Simulation summary

crystal  space group  system  theory  result
Ge4 Si1 Sn3  Amm2  under biaxial strain of +1% in the (100) plane  r2SCAN-L  density of states within about 0.2 eV of the Fermi energy 0.063 states/eV per atom
Nb2 Ru3 Y1  P4/mmm  -  OFR2  density of states within about 0.2 eV of the Fermi energy 0.908 states/eV per atom
Zr6PtZn  Pm-3  -  DFT (r2SCAN)  density of states within about 0.2 eV of the Fermi energy 1.194 states/eV per atom
LaPtNiSn  R3m  -  HISS+SOC  density of states within about 0.2 eV of the Fermi energy 0.466 states/eV per atom; average v_F 5.941 10⁵ m/s
Se4 Sn2 Te2 Zr1  P3m1  +1.5% biaxial (0001) strain at constant perpendicular cell length  rVV10  density of states within about 0.2 eV of the Fermi energy 0.227 states/eV per atom; strain energy 3.936 meV/atom; mean in-plane normal stress in the tension-positive convention 1.454 GPa
Heusler Rh2CuSn  Fm-3m  -  DFT (PBEsol)  density of states within about 0.2 eV of the Fermi energy 0.398 states/eV per atom; average v_F 5.112 10⁵ m/s
Bi1 In3 S2 Te4  R3m  lattice parameters set to BiSc3S2Te4 values  r2SCAN+D3(BJ)-ATM+SOC  density of states within about 0.2 eV of the Fermi energy 0.145 states/eV per atom
L12 NbIr3  -  uniaxial strain ε = +3% along [110]  DFT (PBEsol)  density of states within about 0.2 eV of the Fermi energy 0.414 states/eV per atom; average v_F 5.945 10⁵ m/s; strain energy 21.25 meV/atom; σ_uniaxial (tensile > 0) 14.91 GPa
RuCuAl2  Fm-3m  -  r2SCAN+SOC  density of states within about 0.2 eV of the Fermi energy 0.376 states/eV per atom
CaCuO2  P4/mmm  -1.5% uniaxial strain along [110]  hybrid DFT (HSE06)  density of states within about 0.2 eV of the Fermi energy 0.138 states/eV per atom; strain energy 2.850 meV/atom; σ_uniaxial (tensile > 0) -5.202 GPa
Al4P3As  R-3m  -  optB88-vdW  density of states within about 0.2 eV of the Fermi energy 0.295 states/eV per atom
Cr1 Hf2 In1  P4/mmm  uniaxial strain ε = +1.6% along [100]  HSE03+SOC  density of states within about 0.2 eV of the Fermi energy 0.407 states/eV per atom; average v_F 4.038 10⁵ m/s; strain energy 2.498 meV/atom; σ_uniaxial (tensile > 0) 2.539 GPa